Calculated properties

* CaO2 (calcium peroxide) (space group #15): r2SCAN 44 component of the elastic stiffness tensor in Voigt notation 71.8 GPa, 55 component of the elastic stiffness tensor in Voigt notation 43.7 GPa, 66 component of the elastic stiffness tensor in Voigt notation 50.2 GPa, 15 component of the elastic stiffness tensor in Voigt notation 0.8 GPa, 25 component of the elastic stiffness tensor in Voigt notation 0.6 GPa, 35 component of the elastic stiffness tensor in Voigt notation 6.0 GPa